Calculated properties

Calculations on Mo$_2$SSe$_2$Te [Cm] (under uniaxial strain of +2.4% in the [001] direction, other dimensions fixed) with r2SCAN+D3(BJ) yield a m$_e$* of 0.59 m0.

Calculations on InGa3Se3S [P3m1] (at 3 GPa) with LDA yield a m$_e$* of 0.09 m0.

Calculations on ordered Cd$_{0.75}$Zn$_{0.25}$S [Pm] (same cell size and shape as Cd$_3$ZnSe$_4$) with PBEsol yield a m$_e$* of 0.10 m0.

With PBE, we obtain for ordered Mg$_{0.5}$Zn$_{0.5}$Se [P3m1] a m$_e$* of 0.14 m0.

Calculations on SbTaCl$_8$ [Cmmm] with GLLB-SC yield a m$_e$* of 0.67 m0.

With PBEsol, we obtain for NaOH [Pbcm] ((010) biaxial strain, ε = +0.75%) a m$_e$* of 0.43 m0.

With PBEsol, we obtain for TaLi$_7$O$_6$ [R3] ((0001) biaxial strain, ε = +1.5%) (remark: doubtful: the differences between the cells may be largely numerical noise or rounding) a m$_e$* of 2.42 m0.

Calculations on MoSeTe [P63mc] with PBE+D3(BJ) yield a m$_e$* of 0.49 m0.

Calculations on an atomically thin sheet of BiSnSbTe$_4$ with PBE yield a m$_e$* of 0.11 m0.

Calculations on chalcopyrite GaLiTe$_2$ with PBEsol yield a m$_e$* of 0.22 m0.

Calculations on ZnSnTe$_2$ [Pmn2$_1$] with rev-vdW-DF2 yield a m$_e$* of 0.14 m0.

Calculations on a sheet of VReS4 with PBEsol yield a m$_e$* of 0.53 m0.

With PBEsol, we obtain for HfO2 [Pca21] (at 7.5 GPa) a m$_e$* of 1.63 m0.

With GLLB-SC, we obtain for 3C-SiC [F-43m] ([001] axis strained uniaxially by -2.4%) a m$_e$* of 0.31 m0. Measurements on unstrained SiC (zincblende, F-43m) find an electron mass of 0.31 m_e.

Calculations on NbTaLi$_2$O$_6$ [R3] ([0001] axis strained uniaxially by +2%) with LAK (remark: doubtful) yield a m$_e$* of 1.37 m0.

Calculations on Ga$_3$PAs$_2$ [P3m1] with PBEsol yield a m$_e$* of 0.06 m0.

Calculations on Cs2AgYCl6 [Fm-3m] (on the lattice of Cs2NaYCl6) with LDA yield a m$_e$* of 0.36 m0.

Calculations on WMoS2Se2 [P-6m2] with GFN1-xTB (tight binding) (remark: doubtful: it relaxed to a cell whose proportions differ from the given one's by over 8%) yield a m$_e$* of 0.83 m0.

Calculations on Hf$_3$SSe$_5$ [P3m1] with PBE+D3(BJ) (remark: doubtful: the gap is so narrow that the bands may be inverted) yield a m$_e$* of 0.42 m0.

Calculations on Ga$_3$ScO$_6$ [Cm] ((001) biaxial strain, ε = +3%) with PBEsol yield a m$_e$* of 0.28 m0.

With rev-vdW-DF2, we obtain for ordered Mo$_{0.25}$W$_{0.75}$Te$_2$ [Imm2] (remark: doubtful) a m$_e$* of 0.45 m0.

Calculations on SnBaO$_2$ [P4mm] with optB88-vdW yield a m$_e$* of 0.44 m0.

Calculations on BeZn3S4 [P3m1] (+2% biaxial strain in the (11-20) plane, other dimensions held) with r2SCAN yield a m$_e$* of 0.22 m0.

Calculations on CaMgPBr [R3m] with PBE+D3(BJ) yield a m$_e$* of 0.50 m0.